Calculated properties

YRh4Ga2Al (space group R-3m), (01-18) surface, ending in Rh over YRh2Ga2Al / DFT (r2SCAN) / work function φ: 4.18 eV
(001) NiPt5 surface (space group Cmmm), 3 Pt termination above NiPt2 / DFT (r2SCAN) / work function φ: 5.63 eV
(0001) La3FeAl3Ge2 surface (space group P-62m), La3Fe termination above Al3Ge2 / DFT (r2SCAN) / work function φ: 2.92 eV
ScGeO (space group P4/nmm), (001) surface, ending in half a plane of Ge over Sc / DFT (r2SCAN) / work function φ: 4.97 eV